[HSE06 ΔSCF on r2SCAN+rVV10 geometries] hydroxylated α-cristobalite SiO2(101) (single silanols, 4.9 OH/nm²), O atom (in C9H17N2O3Ti; bonded to O and C; accepting an H bond from O) of the adsorbed product of the step O-Ti(C5H5)(NMe2)2* + O3 → O-Ti(NMe2)2(C5H5O3)* (earlier: TiCp(NMe2)3 binds at O-H and loses NMe2 as HNMe2), adsorption density 0.61 nm⁻² (remark: its lab check passed, but had no case like this; the product may have lower forms; less sure, as electrons probably drifted into a level that the hole pulls down): core-level O 1s binding energy (from the vacuum level of the adsorbate-free surface, calibrated to one measured line) = 539.73 eV, core-level O 1s binding-energy shift (relative to the substrate's own line) = 1.78 eV